Computed values

the dissociation of aqueous [Sn(C6H5N3)(H2O)3]²⁺ into [Sn(C6H5N3)(OH)(H2O)2]⁺ and H⁺ (ligand, in any protonation state: benzotriazole) was studied in r²SCAN-D4/SMD//B3LYP-D4 with 12 explicit outer waters (remark: the same calculation in ωB97M-V/SMD missed its lab check; the method's mean absolute error on like measurements is 2.6 log units), where its pK_a at 25 °C equals 2.4. Ti on Hf's site next to interstitial Li in monoclinic HfO2 (space group P21/c) (net spin 1 μB at charge 0 and 2 μB at charge -1) was studied in HISS (remark: from an extrapolated curve; such barriers missed their lab check, and real ones can be far lower), where its classical thermal barrier for electron capture from the 1D configuration-coordinate model, starting charge state 0 equals 0.00 eV. An O atom (bonded to 2 In and 2 Zn; 3.48 Å from the defect) at interstitial H (charge -1; as H on metal; nearest metals Zn at 1.7 Å, Zn at 2.0 Å, In at 2.0 Å, In at 2.8 Å and Zn at 3.3 Å) in amorphous In-Zn-O with In:Zn = 1:2 was studied in DFT-r2SCAN (remark: such values missed their lab check; a learned potential made the glass; it may ionize in a larger cell; usually not the lowest form at this charge), where its oxygen-17 quadrupolar coupling C_Q equals 2.33 MHz and its EFG asymmetry parameter η equals 0.53. The band of the O-C stretch of CH3 bonded to O (one mode per cell) at the reacting site before the step OMe* + H* → MeOH (earlier: MeOH dissociates at a bond to H) on clean Ru(0001) (1.0 nm² cell) was studied in r²SCAN+rVV10 (remark: such values missed their lab check in r2SCAN+rVV10), where its ω_harm equals 1012 1/cm and its ω_harm (D in place of H) equals 996 1/cm. the gas-phase oxidative addition Ir(EtCp)(CO) + SiH4 → IrH(EtCp)(SiH3)(CO) was studied in r²SCAN-D4//ωB97X-D3(BJ) (remark: the same calculation in ωB97M-V missed its lab check on transition metals' reaction enthalpies; strong spin-orbit coupling is left out), where its molar reaction enthalpy ΔrH at T = 298 K equals -286.7 kJ/mol. AlCpI2 adsorbed on Al-terminated D023-ZrAl3(110) was studied in detailed balance with unit sticking on r²SCAN+rVV10//rev-vdW-DF2 (remark: the same calculation in rev-vdW-DF2 missed its lab check on binding energies; some starts fell apart, so it may be short-lived), where its log10 k_des (s⁻¹) at 200 °C equals -7.5, its log10 k_des (s⁻¹) at 300 °C equals -3.1 and its log10 k_des (s⁻¹) at 400 °C equals -0.1. Within r²SCAN on HSE06 geometries, a nearest-neighbor Zn_Al–Be_Al pair in wurtzite aluminium nitride (space group P6_3mc) (charge +1, spin 3/2, about Cs symmetry, nucleus: N with 3 Al at 1.89 Å, with the most spin) (remark: a lower, rearranged state exists; a state with opposed spins is lower; the ground state is unsure) is found to have a CQ(¹⁴N) of 5.45 MHz and a spin density integrated over the atom's Voronoi cell of 0.744 electrons. Ta randomly substituted for W in tungsten monocarbide (space group P-6m2) (11.8 per 100 lattice sites, or 24% of the W sites, atoms at rest, averaged over directions) was studied in PBEsol + Kubo-Greenwood, where its residual resistivity ρ0 equals 26.9 micro-ohm cm and its ρ_res/c (c = defect concentration) equals 2.3 μΩ cm per % of sites. the elementary step SiHCl3* → SiHCl2* + Cl* on TaSi2(10-12) (Si termination) with CH3 pre-adsorbed at 7.9 per nm² (1.53 nm² cell) was studied in harmonic transition-state theory on rev-vdW-DF2 (remark: this method missed its lab check on clean surfaces' barriers; the layer has a lower arrangement that the search missed; the barrier may be too high, as the path starts above the reactants' lowest state; the surface itself rearranges; the layer rearranges into a higher form than its reference, and a lower one may exist; the barrier may be too low, as DFT didn't follow the whole path), where its log10 of the reactive sticking probability at 300 °C, assuming no blocking by the layer equals -16.1. Within binary-encounter-Bethe (BEB) theory on G0W0 levels//ωB97X-D3(BJ), gaseous Mo(cod)(CO)2 (name: dicarbonyl(1,5-cyclooctadiene)molybdenum) (remark: not checked against measurements) is found to have a k_ion (Maxwellian electrons, kBT = 2 eV) of 2.4e-15 m³/s, a k_ion (Maxwellian electrons, kBT = 3 eV) of 1.3e-14 m³/s, a k_ion (Maxwellian electrons, kBT = 5 eV) of 6.2e-14 m³/s and a k_ion (Maxwellian electrons, kBT = 10 eV) of 2.7e-13 m³/s. Within r²SCAN on r²SCAN+rVV10 geometries, an N atom (in C10H31N5Ta; bonded to H, 2 C and Ta; donating an H bond to O) of reacted Ta(NMe2)5 (turned into C10H31N5Ta (with H from the slab, on O)) on hydroxyl-covered monoclinic ZrO2(-111) with a bridging OH density of 4.5 × 10¹⁴ cm⁻² (coverage 0.75 per nm²) (remark: other products may be lower) is found to have a Bader charge on N in the ground state of -1.23 e, a final-state Bader charge of N, including the core-hole charge of -1.23 e and a gain in QTAIM electron population of the adsorbate due to the core hole (exaggerates the charge transfer) of 0.10. Within optB88-vdW//rev-vdW-DF2, the reaction 10/3 Al(CH3CH(CH2)CH3)3(g) + RuCl4(g) → RuAl2(s) + 4/3 AlCl3(g) + 10 CH3C(CH2)CH3(g) + 5 H2(g) (remark: this method missed its lab check, putting depositions too far uphill) is found to have a reaction energy (electronic) of -0.69 eV, a reaction Gibbs energy at 200 °C with all gaseous species at partial pressures of 1 bar of -10.40 eV, a reaction Gibbs energy at 300 °C with all gaseous species at partial pressures of 1 bar of -12.11 eV and a reaction Gibbs energy at 400 °C with all gaseous species at partial pressures of 1 bar of -13.84 eV. A surface O atom (bonded to H and 3 Y; 0.2 Å above the adsorbate-free surface's top heavy atom) beside reacted HCl (split into Cl (on Y) and H (on O)) on bixbyite Y2O3 exposing an adsorbate-free (111) plane (coverage 0.52 per nm²) was studied in PBEsol ΔSCF on r²SCAN+rVV10 geometries (remark: its lab check passed, but had no case like this; other products may be lower), where its O 1s core-level binding energy (CLBE, from the surface's pre-adsorption vacuum level, aligned to one measured peak) equals 536.50 eV and its O 1s relative binding energy (substrate line set to zero) equals 2.45 eV. The pair of substitutional Al on the Si site and off-centre substitutional N on the Ni site in nickel monosilicide (space group Pnma) (MnP type structure, 96-site supercell, 1.90 Å apart, on lattice sites 2.26 Å apart, sharing 1 host neighbour, N beside 2 Si and 1 Ni) was studied in PBEsol on rescaled r²SCAN geometries (remark: not checked against measurements; may include binding to the vacancy beside N; the interaction reaches far, so further shells and periodic images may matter), where its binding energy (positive for attraction) equals 0.375 eV. the addition reaction MoO2Br2 + HF → MoO(OH)Br2F in the gas phase was studied in PW6B95-D3(BJ)//ωB97X-D3(BJ) (remark: not checked against measurements), where its molar reaction enthalpy ΔrH at T = 298 K equals -8.3 kJ/mol. the aqueous cleavage of the Si-Si bond of SiF3-SiH2PH2 (a cluster model of phosphorus-doped silicon) by F⁻ (3 further explicit waters, etchant at 1 mol/L, an alternative to the lowest path found, associative path) was studied in PBE0-D3(BJ)/SMD//B3LYP-D4 (remark: this method missed its lab check; rough, as a constrained structure stands in for a saddle), where its activation free energy at 25 °C (largest rise from the reactants or any earlier minimum) equals 70.6 kJ/mol. Within LAK on r²SCAN geometries, a Zn atom (bonded to 4 O; 2.36 Å from the defect) at interstitial H (charge +1; as a hydroxyl; nearest metals Zn at 2.4 Å, Zn at 2.5 Å, In at 2.6 Å, In at 2.9 Å and Zn at 2.9 Å) in amorphous In-Zn-O with In:Zn = 1:3 (remark: such values missed their lab check; a learned potential made the glass; includes a lasting rearrangement of the glass) is found to have a ⁶⁷Zn quadrupolar coupling constant C_Q of 26.2 MHz. Within r²SCAN molecular dynamics, one impact of a neutral 50 eV Ar atom on amorphous Si3N4 bearing fluorine and NH in a rearranged geometry (incident at 55° from the normal, on a line that passes 0.90 Å from H 0.7 Å above the top and 0.89 Å from N at the top, slab at 0 K, depths below the host's highest atom, negative above it) (remark: one trajectory, not a mean; a learned potential made the glass) is found to have a depth of the impinging particle after 22.6 fs of simulation time of -0.08 Å, a depth of the impinging particle after 28.7 fs of simulation time of 0.34 Å, a depth of the impinging particle after 63.4 fs of simulation time of 0.88 Å, a depth of the impinging particle after 100.7 fs of simulation time of -0.12 Å, a depth of the impinging particle after 131.2 fs of simulation time of -1.18 Å and a depth of the impinging particle after 173.2 fs of simulation time of -2.67 Å. Within r²SCAN+rVV10, a Ti monomer at a close-packed step on Ir(100) (remark: this method missed its lab check on barriers) is found to have an Ea for hopping on the upper terrace of 0.972 eV, a step-edge diffusion barrier (hopping along the step's foot) of 0.793 eV, an activation energy for hopping down over the step edge, starting at the upper edge of 1.585 eV, an excess energy of the hop-down transition state over the terrace-hop transition state of 0.832 eV, a step-descent barrier by exchange, from the upper step edge of 1.412 eV and an excess energy of the exchange-descent transition state over the terrace-diffusion transition state of 0.659 eV. Se_F in rutile magnesium difluoride (space group P4_2/mnm) was studied in DFT-r2SCAN (remark: the spin is unsure), where its no. of unpaired electrons for defect charge -1 equals 0.0, its Se local moment for q = +4 (PAW sphere) equals 0.50 Bohr magnetons, its Se local moment for q = +2 (PAW sphere) equals 0.51 Bohr magnetons, its Se local moment for q = +1 (PAW sphere) equals 1.04 Bohr magnetons and its Se local moment for q = 0 (PAW sphere) equals 0.54 Bohr magnetons. Within DFT-r2SCAN, an In atom (bonded to 5 O; to 6 O without the defect; 2.56 Å from the defect) at an O vacancy (charge +2; the missing O was bonded to 1 In, 1 Ga and 2 Zn; nearest metals Zn at 1.9 Å, Zn at 2.2 Å, Ga at 2.4 Å, In at 2.6 Å and Zn at 3.1 Å) in amorphous phase of In-Ga-Zn-O with 5:1:6 cation stoichiometry (remark: such values missed their lab check, which had only other elements; a learned potential made the glass; the sign means little, as η is near 1) is found to have a ¹¹⁵In quadrupolar coupling constant C_Q of 212 MHz and an EFG asymmetry parameter η of 0.92. Within DD-r²SCAN, a nearest-neighbor V_C–Al_Si pair in 4H-carborundum (on the hexagonal site of C and the quasi-cubic site of Si, net spin 1 μB at charge 0 and 0 μB at charge -1) (remark: the spin is unsure; a lower electronic state was found; such values missed their lab check) is found to have a Franck–Condon shift dFC in charge state 0, from the geometry of charge state -1 of 0.61 eV, an electron–phonon coupling strength (Huang–Rhys factor) in charge state 0, from the geometry of charge state -1 of 15, an effective vibrational energy ħΩ of the charge 0 state along the 0/-1 configuration coordinate of 37 meV, a Franck–Condon shift dFC in charge state -1, from the geometry of charge state 0 of 0.49 eV, an electron–phonon coupling strength (Huang–Rhys factor) in charge state -1, from the geometry of charge state 0 of 11 and an effective vibrational energy ħΩ of the charge -1 state along the 0/-1 configuration coordinate of 38 meV. The etch step (*O)SiF2(CH3) + HCl(g) → *OH + SiClF2(CH3)(g) (HCl breaking the last Si-O back bond) on α-cristobalite SiO2(101) slab terminated by 4.9 single Si–OH groups per nm² of surface (1.63 nm² cell) was studied in HSE06-D3(BJ)//r²SCAN+rVV10 with a ωB97M-V cluster correction (remark: not checked against measurements), where its adsorption energy E_ads before reaction (negative = exothermic) equals -0.35 eV, its ΔE (separated reactants → separated products) equals 0.56 eV, its ΔE (separated reactants → adsorbed products) equals 0.18 eV and its desorption energy of the gas-phase product equals 0.39 eV. Within DFT-r2SCAN, a Zn atom (neighbours O at 1.93, 1.96, 2.01 and 2.01 Å; nearest metal Zn at 2.68 Å; 3.13 Å from the defect) at an O vacancy holding one H (charge 0; as H on metal; the missing O was bonded to 1 In and 2 Zn; nearest metals Zn at 1.7 Å, Zn at 2.0 Å, In at 2.3 Å, Zn at 3.0 Å and Zn at 3.1 Å) in amorphous phase of In-Ga-Zn-O with 1:1:2 cation stoichiometry (remark: not checked against measurements; a learned potential made the glass; the isotropic part lacks core polarization; this form is never the stable one in HSE06) is found to have an isotropic ⁶⁷Zn hyperfine coupling constant of 4.8 MHz, a principal ⁶⁷Zn HFCC (smallest in magnitude) of 4.1 MHz, a principal ⁶⁷Zn HFCC (middle in magnitude) of 4.4 MHz and a ⁶⁷Zn hyperfine principal value (largest in magnitude) of 5.8 MHz.